Simulation summary

hexagonal YIr₂In (P6₃/mmc); BEEF-vdW; formation energy per atom -0.42 eV per atom
monoclinic CaPbAl₂O₅ (Cm); MACE-MPA-0 (machine-learned potential); formation energy per atom -2.64 eV per atom
rhombohedral Pt₂Cu₂Al (R3̄m); PET-OMat-S (machine-learned potential); formation energy per atom -0.15 eV per atom
cubic Pt₇In (Fm3̄m); PET-OMat-S (machine-learned potential); formation energy per atom -0.18 eV per atom
tetragonal La₂Zn₅Al₃ (P4̄m2); PET-OMat-S (machine-learned potential); formation energy per atom -0.39 eV per atom
tetragonal Cu₄Ag (I4/m); DFT (r2SCAN); formation energy per atom 0.08 eV per atom
monoclinic Ba₂Ag₂ZrSe₄S (Cm); hybrid DFT (HSE06); formation energy per atom -1.46 eV per atom
orthorhombic Nb₂WReTe₈ (Pmm2); DFT-PBEsol (remark: doubtful: it includes the strain energy of another functional's geometry); formation energy per atom -0.12 eV per atom
rhombohedral Ca₂MnRh₃ (R3̄m); DFT (r2SCAN) (remark: doubtful: it includes the strain energy of another functional's geometry); formation energy per atom -0.44 eV per atom
trigonal TiCo₂NiSi₅ (P3m1); DFT (LDA) (remark: doubtful: it includes the strain energy of another functional's geometry); formation energy per atom -0.62 eV per atom
rhombohedral RuCo₄NiIn₂ (R3̄m); PET-OMat-S (machine-learned potential); formation energy per atom 0.21 eV per atom
orthorhombic LaCu₂BiO₂S₂ (Cmm2); SevenNet-0 (machine-learned potential); formation energy per atom -1.39 eV per atom